According to r2SCAN ΔSCF, an Al atom (bonded to 8 Ti at 2.65 to 2.92 Å and 1 Hf at 3.13 Å; in the electrode's outer plane) in a stack of amorphous HfO$_2$ layer between (001)-oriented Ti$_3$AlC electrodes (remark: atoms' shifts narrowly missed their lab check; one small model of the interface; the stack's own moments are left out; the frozen core made Al's shifts 12% off in test molecules) has a ΔBE (Al 2p, vs. electrode-interior mean) of -0.37 eV. According to HSE06 at r2SCAN's lattice, interstitial C next to interstitial H in diamond cubic Si (Fd-3m) (charge 0, C1 symmetry, local vibrational mode: the 3rd highest of 7, a bend or wag of H across its bond to C) has a harmonic frequency calculated in the 64-atom host supercell with one k-point of 950 cm-1. At the r2SCAN level, a Ga atom (bonded to 4 O; 2.97 Å from the defect) at interstitial H (charge -1; as H on metal; nearest metals Ga at 1.5 Å, Zn at 2.7 Å, Ga at 2.8 Å, Ga at 3.0 Å and In at 3.0 Å) in amorphous InGaZnO4 of low density (5.24 g/cm³) (remark: such values missed their lab check; a learned potential made the glass; usually not the lowest form at this charge) shows a NQCC C_Q for Ga-71 of 25.2 MHz and a η$_Q$ of 0.19. At the RPBE//rev-vdW-DF2 level, MoCl4 adsorbed on Mo(110) precovered with 5.3 Cl per nm² (1.12 nm² cell) (remark: the same calculation in rev-vdW-DF2 missed its lab check on clean surfaces; the layer rearranges into a higher form than its reference, and a lower one may exist; it may split as it lands; an adsorbed state may be short-lived) shows a coverage-induced change in adsorption energy from the clean surface (positive if weaker) of 1.95 eV. According to r2SCAN, interstitial O in a stack of amorphous HfO2 between TiN(001) electrodes with 5.2 more O per nm² (2.3 Å inside the electrode from interface 1, 8.6×10¹³ per cm²) (remark: one site in one model; the defect moves or rebonds away from this site; not checked against measurements) has a formation energy at the metal gate Fermi level, chemical potential from O$_2$ molecules of 0.48 eV. According to r2SCAN+rVV10, (La, Nb)-codoped t-ZrO$_2$ (P42/nmc) with dopants on 6.25% and 6.25% of cation sites, respectively (no applied stress, one SQS realization with cell contents Zr$_{28}$La$_2$Nb$_2$O$_{64}$) has a CN_eff(La) of 7.9, a mean bond length of lanthanum atoms of 2.414 Å, a CN_eff(Zr) of 6.6, a mean bond length of zirconium atoms of 2.153 Å, a CN_eff(Nb) of 4.3 and a mean bond length of niobium atoms of 1.918 Å. At the r2SCAN level, B$_{Si}$-F$_{C}$ in 4H-SiC (most favourable atomic arrangement for each defect charge) (remark: not checked against measurements) shows a trace of the relaxation volume tensor for q = +2, E$_F$ at the VBM of -2.3 Å^3, a relaxation volume at charge +2, Fermi level at the bottom of the conduction band of -1.6 Å^3, a linear strain dependence of the formation energy under in-plane biaxial tension on (001), defect charge +2, Fermi level pinned at the valence band edge of -25 meV/%, a lowest slope of formation energy vs. tensile strain among defect orientations, uniaxial stress along [100], charge +2, Fermi level at the valence band maximum of -45 meV/% and an upper limit over orientations of the formation energy vs. tensile strain slope, uniaxial stress along [100], charge +2, Fermi energy at the valence band edge of 60 meV/%. At the LDA level, Lu-doped layered hexagonal Ga$_{0.75}$Sc$_{0.25}$N (8.33% of cation sites, layers held flat) (no applied stress, one SQS realization with cell contents Ga$_{32}$Sc$_{12}$Lu$_4$N$_{48}$) (remark: not checked against measurements) shows an energy relative to the wurtzite phase of 195.8 meV per formula unit. According to RPBE//rev-vdW-DF2, the reaction RhCp(CO)2* → Rh(CO)2* + (Cp)* on Rh(111) precovered with 10.2 O per nm² (1.57 nm² surface supercell) (remark: the barrier may be far too high, as the path may not begin at the reactant's lowest pose; DFT didn't follow the whole path) has a transition-state energy referenced to the vapour-phase reactant of 3.40 eV. At the r2SCAN-D4//ωB97X-D3(BJ) level, the gas-phase dissociative electron attachment e⁻ + BF3(OMe2) → BF2(OMe2)⁻ (as loosely held pieces) + F (remark: not checked against measurements) shows a 0 K thermochemical threshold energy of 6.63 eV. According to r2SCAN, the basal 90° Shockley partial in InN (P63mc) (Burgers vector 1/3⟨1-100⟩, line along ⟨11-20⟩, glide plane (0001), lowest core structure found, dipole array with cores 12 Å apart) (remark: the same calculation in HSE06 missed its lab check; the cell has little or no gap, so it may not be converged) has an energy of the highest occupied state above the bulk valence band maximum, taken over both cores, for a bulk band gap of 0.08 eV of 0.97 eV and a LUMO energy above the bulk valence-band edge, both cores considered, with a bulk bandgap of 0.08 eV of 1.01 eV. According to detailed balance with unit sticking on r2SCAN+rVV10//rev-vdW-DF2, CO on Ru/Si-terminated RuSi(110) (CsCl prototype) (remark: the same calculation in rev-vdW-DF2 missed its lab check on binding energies) has a log10 of the thermal desorption rate constant k$_{des}$ in s⁻¹ at 200 °C of -3.4, a log10 of the thermal desorption rate constant k$_{des}$ in s⁻¹ at 300 °C of -0.1 and a log10 of the thermal desorption rate constant k$_{des}$ in s⁻¹ at 400 °C of 2.2.